First-principles data

We ran vdW-DF2 on LaAgOSe [P4/nmm, #129] and found that its mean electron effective mass is 0.24 electron masses. We ran PBEsol on KTlS [P21/m, #11] and found that its mean electron effective mass is 0.42 electron masses. We ran MGGAC on Al4B2N2As3P [P1, #1] and found that its mean electron effective mass is 0.40 electron masses. We ran r²SCAN+rVV10 on Sc2CrF8 [C2/m, #12] and found that its mean electron effective mass is 2.31 electron masses. When Sn2SiTe2SeS [Cm] is calculated with r²SCAN (remark: doubtful), the mean electron effective mass is 0.48 electron masses. We ran r²SCAN+rVV10+SOC on TeAsI [P21/m, #11] and found that its mean electron effective mass is 0.26 electron masses. We ran HSE06 on TiSnPtS6 [Cm, #8] (remark: doubtful) and found that its mean electron effective mass is 0.72 electron masses. When Cu2SiSeTe2 [Cmc21] is calculated with PBEsol (remark: doubtful: the gap is so narrow that the bands may be inverted), the mean electron effective mass is 0.39 electron masses. When Sr3CaZr4O12 [Pm] is calculated with MS0, the mean electron effective mass is 0.73 electron masses. When W2VReS8 [Imm2, #44] is calculated with r²SCAN+D3(BJ), the mean electron effective mass is 0.73 electron masses. We ran rev-vdW-DF2 on Pb2Sn2TeSe3 [Cm, #8] (remark: doubtful) and found that its mean electron effective mass is 0.19 electron masses. We ran r²SCAN+D4 on B5N4P [I-4, #82] (remark: doubtful) and found that its mean electron effective mass is 0.36 electron masses. We ran PBEsol on AlIn3O4 [Amm2] and found that its mean electron effective mass is 0.19 electron masses. We ran r²SCAN+D3(BJ)-ATM on USeO5 [P21/m, #11] (remark: doubtful) and found that its mean electron effective mass is 8.14 electron masses. We ran PBEsol on Ba8Pd4Te3S [C2/m, #12] and found that its mean electron effective mass is 0.51 electron masses. We ran N12-SX on a nanosheet of SnAt2 [P63mc, #186] (2-layer stack) and found that its mean electron effective mass is 0.18 electron masses. We ran vdW-DF2 on MgZn3C4N8 [R-3m, #166] and found that its mean electron effective mass is 0.55 electron masses. We ran TASK on Sr2Ag2ZrS5 [C2/m, #12] and found that its mean electron effective mass is 0.58 electron masses. When Cs3Rb2CuBiSb [R3m, #160] is calculated with r²SCAN, the mean electron effective mass is 0.20 electron masses. When BaPb2Nb2O8 [R3m, #160] is calculated with TM, the mean electron effective mass is 1.06 electron masses. We ran PBEsol on Al3In3P2As3Sb [Pmm2, #25] and found that its mean electron effective mass is 0.08 electron masses. We ran mBEEF on NaMgCuF6 [P312, #149] (remark: doubtful) and found that its mean electron effective mass is 6.58 electron masses. We ran PBEsol on InAl3P2Sb2 [C2, #5] and found that its mean electron effective mass is 0.35 electron masses. We ran LDA on a nanosheet of AsP5 [Cm, #8] (3-layer stack) and found that its mean electron effective mass is 0.18 electron masses.